Simulation summary

Calculations on the gas-phase silylation MoBr4 + SiH4 → Mo(SiH3)Br3 + HBr with ωB97M-V//ωB97X-D3(BJ) (remark: not checked against measurements) yield an enthalpy barrier at 298 K with respect to the free reactants on the triplet potential energy surface of 128.6 kJ/mol. Calculations on the gas-phase conversion of ZrCl4 to Zr(NH2NH)Cl3 via protonolysis by N2H4 with release of HCl with ωB97M-V//ωB97X-D3(BJ) (remark: this method missed its lab check on activation energies; the saddle lies below the separated products) yield a 298 K activation enthalpy for the singlet channel measured from the separated-reactant asymptote of 10.4 kJ/mol. With ωB97M-V, we obtain for the gas-phase reaction AlHMe2 + HF → AlMe2F + H2 (remark: not checked against measurements; the reactants first form a complex; the barrier from the reactants' complex may be much higher) a ΔH^‡ at 298 K for one step, referenced to isolated reactants of -39.8 kJ/mol, a ΔG‡ (298 K, 1 bar), one step, relative to separated reactants of 2 kJ/mol, a ΔG‡ (500 K, 1 bar), one step, relative to separated reactants of 31 kJ/mol, a ΔG‡ (700 K, 1 bar), one step, relative to separated reactants of 60 kJ/mol and an entropy of activation at 298 K and 1 bar (elementary step, from separated reactants) of -141 J/(mol K). Calculations on the gas-phase reaction Ru(allyl)2(CO)2 + NH3 → Ru(allyl)(NH2)(CO)2 + propene with ωB97M-V//PBE0-D3(BJ) (remark: not checked against measurements; the saddle lies below the separated products; the barrier from the reactants' complex may be much higher) yield a ΔH^‡ at 298 K for one step, referenced to isolated reactants of 77.9 kJ/mol, a ΔG‡ (298 K, 1 bar), one step, relative to separated reactants of 124 kJ/mol, a ΔG‡ (500 K, 1 bar), one step, relative to separated reactants of 156 kJ/mol and a ΔG‡ (700 K, 1 bar), one step, relative to separated reactants of 188 kJ/mol. Calculations on the gas-phase reaction Hf(vinyl)(OMe)3 → HfH(OMe)3 + C2H2 with r2SCAN-D4//PBE0-D3(BJ) (remark: not checked against measurements) yield an enthalpy of activation at 298 K (one step) of 199.3 kJ/mol. With r2SCAN-D4//ωB97X-D3(BJ), we obtain for the gas-phase reaction between SnCl4 and SiCl2 yielding the insertion product Sn(SiCl3)Cl3 (remark: the same calculation in ωB97M-V missed its lab check on activation energies) a 298 K activation enthalpy for the singlet channel measured from the separated-reactant asymptote of -23.7 kJ/mol. With ωB97M-V//PBE0-D3(BJ), we obtain for the gas-phase reaction Y(MeCp)3 + NH3 → Y(MeCp)2(NH2) + MeCpH (remark: not checked against measurements; the saddle lies below the separated products; the barrier from the reactants' complex may be much higher) a ΔH^‡ at 298 K for one step, referenced to isolated reactants of 61.0 kJ/mol, a ΔG‡ (298 K, 1 bar), one step, relative to separated reactants of 103 kJ/mol, a ΔG‡ (500 K, 1 bar), one step, relative to separated reactants of 132 kJ/mol and a ΔG‡ (700 K, 1 bar), one step, relative to separated reactants of 161 kJ/mol. Calculations on the gas-phase reaction Al(EtCp) → AlH + cyclo[C(CHCH3)CHCHCHCH] with optB88-vdW//PBE0-D3(BJ) (remark: the same calculation in ωB97M-V missed its lab check on main-group barriers; the saddle lies below the separated products) yield an activation enthalpy at 298 K (one step) of 179.5 kJ/mol.